Crystal & Space group & System & Theory & Remark & Result \\
\hline
FeMnGe & Pmmn & (010) surface plane, 3.8 Å thin film & mBEEF & doubtful & D(E) averaged from about 0.2 eV below to about 0.2 eV above E$_{F}$ 0.720 states/eV per atom; spin polarization ratio near the Fermi energy -37.77 % \\
Bi3Sb2Te2 & C2/m & (100) surface, 7.2 Å film & GGA-PBEsol & - & D(E) averaged from about 0.2 eV below to about 0.2 eV above E$_{F}$ 0.564 states/eV per atom \\
Ni$_{2}$Pt$_{3}$Co & C2/m & - & GGA-PBEsol & - & D(E) averaged from about 0.2 eV below to about 0.2 eV above E$_{F}$ 1.297 states/eV per atom; spin polarization ratio near the Fermi energy -60.58 %; polycrystalline shear modulus in the Voigt-Reuss-Hill approximation 107.4 GPa; Hill-averaged Young's modulus 282.1 GPa; largest single-site spin moment (m$_{max}$) 1.873 μ_B; isotropic Poisson ratio (VRH) 0.314 \\
face-centered cubic platinum & - & (111) surface plane, 9.0 Å thin film & r²SCAN & - & D(E) averaged from about 0.2 eV below to about 0.2 eV above E$_{F}$ 1.804 states/eV per atom \\
Al$_{6}$Ga$_{2}$Co & Immm & (001) surface plane, 12.4 Å thin film & r2SCAN+rVV10 & - & D(E) averaged from about 0.2 eV below to about 0.2 eV above E$_{F}$ 0.378 states/eV per atom \\
Ni$_{2}$Pd$_{4}$Ge$_{2}$Si & Amm2 & (010) surface plane, 16.3 Å thin film & LDA & - & D(E) averaged from about 0.2 eV below to about 0.2 eV above E$_{F}$ 0.333 states/eV per atom \\
Na & Im-3m & (111) surface, 9.6 Å film & r2SCAN+D3(BJ) & - & D(E) averaged from about 0.2 eV below to about 0.2 eV above E$_{F}$ 0.529 states/eV per atom \\
VMo2B2 & P4/mbm & (101) surface, 9.6 Å film & r²SCAN & - & D(E) averaged from about 0.2 eV below to about 0.2 eV above E$_{F}$ 0.507 states/eV per atom \\